When palladium incorporated on the cobalt sublattice (next to 4 Co and 8 Ni) in tetragonal Ni4Co3W (I4/mmm) (sublattice concentration 1/12) is calculated with r2SCAN meta-GGA, the energy of substitution is 0.2 eV.